Task: estimate the r2SCAN+rVV10 result for C$_{14}$H$_{15}$N$_{5}$S (P$\bar{1}$).
Answer: mean atoms-in-molecules (AIM) basin volume for C 9.3 Å^3, mean atoms-in-molecules (AIM) basin volume for H 6.6 Å^3, mean atoms-in-molecules (AIM) basin volume for N 13.5 Å^3 and mean atoms-in-molecules (AIM) basin volume for S 26.1 Å^3

Task: estimate the r2SCAN+U result for NiO$_{6}$PtSn (P4$_{2}$nm).
Answer: mean atoms-in-molecules (AIM) basin volume for Ni 8.3 Å^3, mean atoms-in-molecules (AIM) basin volume for Pt 11.4 Å^3, mean atoms-in-molecules (AIM) basin volume for Sn 9.9 Å^3 and mean atoms-in-molecules (AIM) basin volume for O 11.6 Å^3

Task: estimate the DFT-r2SCAN result for CaPd6Sn6 (Immm).
Answer: zz component of the Ca electric-field-gradient tensor in its principal axis system -1.48 ×10²¹ V/m², η of the EFG at Ca 0.16, magnitude of the Ca quadrupole coupling constant 1.46 MHz and highest NQR transition frequency for Ca 0.311 MHz

Task: estimate the DFT-r2SCAN result for Na2Cu2ZrSe4 (C2/m).
Answer: plasma energy ħω_p 0.45 eV, square root of the mean-square Fermi velocity 1.87 ×10⁵ m/s, electrical resistivity times electron MFP 495 ×10⁻¹⁶ Ω m², smallest intraband plasma frequency 0.25 eV, maximum plasma frequency 0.65 eV and product of bulk resistivity and mean free path (ρ$_{0λ}$) along the optimal axis 262 ×10⁻¹⁶ Ω m²

Task: estimate the DFT-r2SCAN result for TiNb12In3 (Pmmm).
Answer: partial DOS of Ti 3d states at E$_{F}$ per eV and Ti atom 1.12, partial DOS of Nb 4d states at E$_{F}$ per eV and Nb atom 1.30, partial DOS of In 5s states at E$_{F}$ per eV and In atom 0.031 and partial DOS of In 5p states at E$_{F}$ per eV and In atom 0.35

Task: estimate the r2SCAN+U result for BiMn$_{2}$O$_{6}$Sr (I4mm).
Answer: n(Bi 6s) per atom summed over filled states 1.8, Bi 6s-band center vs. E$_{F}$ (occupied states) -9.47 eV, n(Bi 6p) per atom summed over filled states 1.3, Bi 6p-band center vs. E$_{F}$ (occupied states) -4.32 eV, n(Mn 3d) per atom summed over filled states 4.8 and Mn 3d-band center vs. E$_{F}$ (occupied states) -4.39 eV

Task: estimate the DFT-r2SCAN result for Sc3Zr3In (P63/m) (remark: metallic, and in good metals electrons carry most of the heat).
Answer: B/G 2.46, longitudinal wave speed c$_{L}$ 4.66 km s⁻¹, v$_{t}$ 2.39 km s⁻¹, average elastic wave velocity v$_{m}$ 2.68 km s⁻¹, characteristic Debye temperature Θ 278 K and minimum lattice contribution to the thermal conductivity 0.64 W/m-K

Task: estimate the r2SCAN+U+rVV10 result for Cl$_{6}$KMgMn (C2/c).
Answer: formation energy from the elements -1.77 eV/atom